{"compound": "Mg3In7", "space_group": "C2/m", "method": "r2SCAN meta-GGA", "permittivity at 633 nm (ε1)": -41, "permittivity at 633 nm (ε2)": 17}
{"compound": "RhCuB", "space_group": "Fdd2", "method": "r2SCAN meta-GGA", "permittivity at 633 nm (ε1)": 3.6, "permittivity at 633 nm (ε2)": 18}
{"compound": "Sn4AsTe3", "space_group": "P4/mmm", "method": "r²SCAN+rVV10", "permittivity at 633 nm (ε1)": -27, "permittivity at 633 nm (ε2)": 47}
{"compound": "ScPdIn2", "space_group": "Cmcm", "method": "r2SCAN meta-GGA", "permittivity at 633 nm (ε1)": -0.91, "permittivity at 633 nm (ε2)": 17}
{"compound": "TiNbGe", "space_group": "I4/mmm", "method": "r2SCAN meta-GGA", "permittivity at 633 nm (ε1)": -4.0, "permittivity at 633 nm (ε2)": 21}
{"compound": "CuAu3GaAl", "space_group": "P21/m", "method": "r2SCAN meta-GGA", "permittivity at 633 nm (ε1)": -19, "permittivity at 633 nm (ε2)": 21}
{"compound": "Sc6Ag5Au", "space_group": "Cmmm", "method": "r2SCAN meta-GGA", "permittivity at 633 nm (ε1)": -2.3, "permittivity at 633 nm (ε2)": 6.0}
{"compound": "Sr2Rh4Sn3", "space_group": "Cmce", "method": "r2SCAN meta-GGA", "permittivity at 633 nm (ε1)": -4.8, "permittivity at 633 nm (ε2)": 17}
{"compound": "Ti3Zn", "space_group": "Pm-3n", "method": "r2SCAN meta-GGA", "permittivity at 633 nm (ε1)": -9.0, "permittivity at 633 nm (ε2)": 25}
{"compound": "Mg2TiAl5", "space_group": "I4/mmm", "method": "r2SCAN meta-GGA", "permittivity at 633 nm (ε1)": -4.0, "permittivity at 633 nm (ε2)": 35}
{"compound": "ZrTi3In2N2", "space_group": "P3m1", "method": "r2SCAN meta-GGA", "permittivity at 633 nm (ε1)": 1.6, "permittivity at 633 nm (ε2)": 22}
{"compound": "Au6AlSn", "space_group": "C2/m", "method": "r2SCAN meta-GGA", "permittivity at 633 nm (ε1)": -16, "permittivity at 633 nm (ε2)": 19}
{"compound": "Ca3MgAl", "space_group": "Cmcm", "method": "r2SCAN meta-GGA", "permittivity at 633 nm (ε1)": -8.4, "permittivity at 633 nm (ε2)": 9.8}
{"compound": "Ca2TiPt3Si4", "space_group": "P-4m2", "method": "r2SCAN meta-GGA", "permittivity at 633 nm (ε1)": -3.3, "permittivity at 633 nm (ε2)": 26}
{"compound": "Y2Ni4ZnP3", "space_group": "P-4m2", "method": "r2SCAN meta-GGA", "permittivity at 633 nm (ε1)": 0.93, "permittivity at 633 nm (ε2)": 12}
{"compound": "Au4ZnBi", "space_group": "P4/mmm", "method": "r2SCAN meta-GGA", "permittivity at 633 nm (ε1)": -21, "permittivity at 633 nm (ε2)": 15}
{"compound": "Ca2Rh3Ga5", "space_group": "Ibam", "method": "r2SCAN meta-GGA", "permittivity at 633 nm (ε1)": -3.9, "permittivity at 633 nm (ε2)": 18}
{"compound": "Rh2HfGa", "space_group": "I4/mmm", "method": "r2SCAN meta-GGA", "permittivity at 633 nm (ε1)": 11, "permittivity at 633 nm (ε2)": 16}
{"compound": "Ti2FeIn", "space_group": "P4/mmm", "method": "r2SCAN meta-GGA", "permittivity at 633 nm (ε1)": 4.0, "permittivity at 633 nm (ε2)": 22}
{"compound": "LaAu6Al4", "space_group": "P-6m2", "method": "r2SCAN meta-GGA", "permittivity at 633 nm (ε1)": -9.4, "permittivity at 633 nm (ε2)": 20}
{"compound": "Al3Si", "space_group": "Pm-3m", "method": "r2SCAN meta-GGA", "permittivity at 633 nm (ε1)": -51, "permittivity at 633 nm (ε2)": 38}
{"compound": "Y5ZrRu6", "space_group": "Immm", "method": "r2SCAN meta-GGA", "permittivity at 633 nm (ε1)": -0.20, "permittivity at 633 nm (ε2)": 15}
{"compound": "AgPd2Se4", "space_group": "Fd-3m", "method": "r2SCAN meta-GGA", "permittivity at 633 nm (ε1)": 0.54, "permittivity at 633 nm (ε2)": 19}
{"compound": "LaRh6Si3Sb", "space_group": "P-6m2", "method": "r2SCAN meta-GGA", "permittivity at 633 nm (ε1)": 3.1, "permittivity at 633 nm (ε2)": 21}